According to HSE06, Ga5NiSc6 (010) (space group No. 65) (13.9 Å thick film) (remark: doubtful: the result may have an error that comes from the set-up or the analysis) has a work function of 3.88 eV.
At the r2SCAN level, the (010) surface of La4AuBr5 (space group C2/m) (8.1 Å film) shows a work function of 2.87 eV.
According to SOGGA, SnNi6Se2 (100) (space group No. 107) (7.3 Å thick film) has a work function of 4.59 eV.
According to r2SCAN, Fe2La3B2N3 (100) (space group No. 139) (3.6 Å thick film) has a work function of 2.40 eV.